Calculations on a (010)-oriented monoclinic In3GaN4 surface in No. 8 (8.7 Å thick) with DFT-HSE06 yield a theoretical smallest direct gap of 1.391 eV.
With PET-OMat-S (machine-learned potential), we obtain for SrAlGa3 in I-4m2 a formation energy of -0.39 eV per atom.
Calculations on Pd_Cu (next to 4 Cu and 8 Ni) in tetragonal Ni4MnCu3 in No. 139 (x_Pd = 16.7%) with DFT-r2SCAN (remark: doubtful) yield a density of states within about 0.4 eV of the Fermi level of 0.748 states/eV per atom and a spin polarisation near the Fermi level of -51.27 %.
With DFT-r2SCAN, we obtain for a (110)-oriented monoclinic TiW6 surface in No. 12 (8.6 Å thick) a work function of 4.57 eV.
Calculations on a neutral Cd-on-Hg antisite in CdHgZnS3 in P3m1 (24-atom cell, from the pure elements) with DFT-PBE yield a formation energy of -1.04 eV.
With MACE-MPA-0+D3(BJ) (machine-learned potential), we obtain for an atomically thin sheet of monoclinic tungsten sulfoselenide in No. 12 (1-layer slab) a cleavage energy of 0.52 J/m².
With HSE06@PBE, we obtain for a sheet of MoSeTe in P-3m1 (3 layers) (remark: doubtful) an electron affinity of 4.10 eV.
Calculations on Zn_Al (next to 5 Al and 6 Cu) in triclinic AlCu in No. 2 (on 1 of 15 sublattice sites) with DFT-PBEsol yield a substitution energy of 0.22 eV.
Calculations on monoclinic Zn2InAl2GaO8 in No. 8 with MACE-MPA-0+D3(BJ) (machine-learned potential) yield a bulk modulus of 179 GPa.
With DFT-PBEsol, we obtain for the (110) surface of zinc-blende GaBi in F-43m (13.4 Å film) (remark: doubtful) a density of states within about 0.2 eV of the Fermi level of 0.052 states/eV per atom.
Calculations on a (111)-oriented fluorite-type cobalt disilicide surface (18.4 Å thick) with PET-OMat-S (machine-learned potential) yield a surface energy of 1.28 J/m².
Calculations on a (100)-oriented monoclinic CoPt2Ni3 surface in No. 12 (12.8 Å thick) with DFT-PBE yield a density of states within about 0.2 eV of the Fermi level of 1.393 states/eV per atom, a spin polarisation near the Fermi level of -69.69 % and a largest spin moment on one atom of 1.969 μB.
Calculations on neutral v_N (next to 3 Nb and 3 Ta) in hexagonal TaNb2N3 in No. 187 (24-atom cell, μi = μi(pure element)) with PET-MAD-S 1.6 (machine-learned potential) yield a formation energy of 3.62 eV.
With r2SCAN+SOC, we obtain for neutral Te_i in hexagonal NbMoTe4 in No. 187 (24-atom cell, μi = μi(pure element)) (remark: doubtful: it includes the strain energy of another functional's geometry) a formation energy of 2.50 eV.
Calculations on TiVO4 in Pc with DFT-PBE (remark: doubtful: it includes the strain energy of another functional's geometry) yield a formation energy of -2.68 eV per atom.
With MACE-MPA-0 (machine-learned potential), we obtain for triclinic YInAl6O12 in No. 1 a volume of 11.1 Å³ per atom.
Experiment gives BiOCl (P4/nmm) a formation enthalpy of -369 kJ/mol (tetragonal). With SevenNet-0+D3(BJ) (machine-learned potential), we obtain for tetragonal bismuth oxychloride a formation energy of -1.45 eV per atom.
Calculations on Al_Si in β-silicon nitride (on 1 of 12 sublattice sites) with DFT-PBEsol yield a lattice constant a of 7.671 Å, a lattice constant c of 2.924 Å, a mean distance from the doped site to its 4 nearest neighbours of 1.833 Å and a change in volume per atom of 1.609 %.
With DFT-r2SCAN, we obtain for neutral Ge_Si (next to 4 Si) in orthorhombic GeSi2 in No. 44 (supercell of 30 atoms) a mean outward shift of the defect site's first shell of neighbours of 0.035 Å and a largest shift of a host atom of 0.036 Å.
Calculations on a (0001)-oriented 4H-silver surface in No. 194 (12.1 Å thick) with SCC-DFTB (tight binding) yield a density of states within about 0.2 eV of the Fermi level of 0.352 states/eV per atom.
With vdW-DF-cx, we obtain for neutral v_In (site 2 of 2) in trigonal Sc3In2AlN6 in No. 156 (supercell of 36 atoms) a theoretical widest gap near the Fermi level of 0.908 eV and a theoretical gap between filled and empty levels of 0.147 eV.
With HSE06@PBE, we obtain for hexagonal Al5BN6 in No. 189 a theoretical band gap of 3.35 eV.
Calculations on a (110)-oriented orthorhombic NiCu3 surface in No. 47 (8.3 Å thick) with DFT-PBE yield a work function of 4.85 eV.
With DFT-PBE, we obtain for orthorhombic Pd2Pt2Cd8MgZn3 in No. 42 a density of 9.869 g/cm³, a mean distance to the nearest neighbour of 2.823 Å, a lattice constant a of 6.127 Å, a lattice constant b of 9.244 Å, a lattice constant c of 20.47 Å and a mean distance from Zn to its 12 nearest neighbours of 2.936 Å.